DFT results

Compound	Case	Functional	Remark	Etch product desorption energy [eV]
(0001) LaF3	reaction La(CF3COO)3* → La vacancy + La(CF3COO)3(g) at a top La atom (originally bonded to 9 F), A = 1.33 nm² per surface cell	rev-vdW-DF2//r2SCAN+rVV10	not checked against measurements	5.71